First-principles data

GW (G0W0 from PBE) run on ScIn2BN4 (P3m1) finished: calculated band gap = 1.27 eV
PBE0 run on gamma-CuBr (F-43m) finished: calculated band gap = 2.42 eV; vs observed: band gap 3.08 eV
WC run on cubic AlIn (#227) finished: calculated band gap = 0.00 eV
GW (G0W0 from PBE) run on zuktamrurite (iron diphosphide), (001)-plane biaxial strain: +1.5% finished: calculated band gap = 0.45 eV; vs observed: unstrained FeP2 (Pnnm): band gap 0.37 eV
r²SCAN+rVV10 run on HfZrSn2Se8, freestanding sheet, with the lattice vectors of HfZrSn2S8 finished: calculated band gap = 0.70 eV
DFT-HSE06 run on tetragonal SrO2 (strontium peroxide) (#139) finished: calculated band gap = 4.76 eV
DFT-HSE06 run on ScInAl2O6 (R3), +2% biaxial strain in the (11-20) plane, other dimensions held (remark: doubtful: the step to a band edge, which was taken from another method's bands, may not hold here) finished: calculated band gap = 5.06 eV
HSE06@PBE run on monoclinic In2Ga2Se3Te (#8), (100) biaxial strain, ε∥ = +3%, ε⊥ = 0 (remark: doubtful: the step to a band edge, which was taken from another method's bands, may not hold here) finished: calculated band gap = 0.00 eV